Calculated properties

r2SCAN meta-GGA run on substitutional W on the Ni site at the Σ5(310)[001] symmetric tilt grain boundary of CsCl-type NiAl, 3.86 solute atoms per nm² finished: smallest distance between an tungsten atom and any aluminum atom = 2.70 angstrom, smallest distance between an tungsten atom and any nickel atom = 2.75 angstrom, nearest-neighbour W–W spacing (minimum) = 2.86 angstrom, increase in normal expansion over the pure, solute-free grain boundary = 0.22 angstrom